compound	symmetry	case	theory	remark	γ_surf [J/m2]
LiInSi2O6	C2/c	(001) surface, 7.6 Å film	HSE06	-	1.43
B2NP (100) surface	P-4m2	10.1 Å thick film	BEEF-vdW	-	1.21
ScInSe2	R3m	(11-20) surface, 7.6 Å film	r2SCAN	-	0.48
ScFe6Ge6 (10-11) surface	P6/mmm	7.5 Å thick film	MACE-MPA-0 (machine-learned potential)	not the ground state	1.43
Sc3P2 (010) surface	Pnma	3.7 Å thick film	WC	doubtful: it includes the strain energy of another functional's geometry	1.78
Hg3Zn2Te5 (11-20) surface	R3m	4.5 Å thick film	N12	doubtful: it includes the strain energy of another functional's geometry	0.06
Hf2Ru (110) surface	P4/mmm	9.1 Å thick film	vdW-DF3-opt1	doubtful: it includes the strain energy of another functional's geometry	2.10
Ag2ZnIn (100) surface	I4/mmm	8.3 Å thick film	r2SCAN+SOC	doubtful: it includes the strain energy of another functional's geometry	0.84
IrCo2 (100) surface	C2/m	8.9 Å thick film	r2SCAN	-	2.76
Ge3SeTe2 (11-20) surface	P3m1	10.2 Å thick film	r2SCAN	-	0.33
Cr5Fe3 (010) surface	Cmmm	7.9 Å thick film	r2SCAN	doubtful: the reference from which the result counts may be unsound	2.58
SrTe (11-20) surface	P63/mmc	11.5 Å thick film	vdW-DF2	doubtful: it includes the strain energy of another functional's geometry	0.65
ScZrZn2 (110) surface	P4/mmm	11.5 Å thick film	r2SCAN+SOC	-	1.55
Sr2In3 (100) surface	Fdd2	8.5 Å thick film	HSE06	doubtful: it includes the strain energy of another functional's geometry	0.62
Mg4Pd5Au (110) surface	P4/mmm	9.1 Å thick film	r2SCAN+rVV10	-	1.38
YbAu2Si2 (100) surface	I4/mmm	10.6 Å thick film	PBEsol	-	1.19
Cd4HgS2Se3	R3m	(11-20) surface, 4.2 Å film	PET-MAD-S 1.6+D3(BJ) (machine-learned potential)	-	0.41
HfZrCS (11-20) surface	R3m	10.1 Å thick film	HSE06	doubtful: it includes the strain energy of another functional's geometry	2.49
CdHgS2 (100) surface	P-4m2	18.6 Å thick film	HISS	doubtful: it includes the strain energy of another functional's geometry	0.35
Ge4S2SeTe	P21/m	(010) surface, 5.9 Å film	WC	doubtful: it includes the strain energy of another functional's geometry	0.40
NiAg8	I4/mmm	(110) surface, 18.0 Å film	r2SCAN	-	0.99
FePt4Ni4	I4/mmm	(100) surface, 7.8 Å film	r2SCAN	-	2.38
WRu3CoSi5 (110) surface	P4mm	6.2 Å thick film	SG4	doubtful: it includes the strain energy of another functional's geometry	1.85
SrIn5 (100) surface	Cmmm	4.7 Å thick film	r2SCAN	-	0.54
KZrSe2F (010) surface	P21/m	5.7 Å thick film	r2SCAN	-	0.60
LuAg4 (100) surface	I4/m	9.9 Å thick film	PET-OMat-S (machine-learned potential)	-	1.10
KLiCu2Br4 (001) surface	I222	4.2 Å thick film	LDA	doubtful: it includes the strain energy of another functional's geometry	0.25
CaNiPN (100) surface	P4/nmm	7.2 Å thick film	PBEsol	-	1.42
Ni5Ga2Sb (100) surface	I4/mmm	5.6 Å thick film	r2SCAN+rVV10	-	1.84
Al2Ge2O7 (001) surface	C2/c	9.1 Å thick film	LDA	doubtful: it includes the strain energy of another functional's geometry	1.33
Ta5W4Cu (101) surface	P4/mmm	12.6 Å thick film	EAM (force field)	-	2.63
SnTe2 (0001) surface	P-3m1	11.3 Å thick film	PET-OMat-S (machine-learned potential)	-	0.10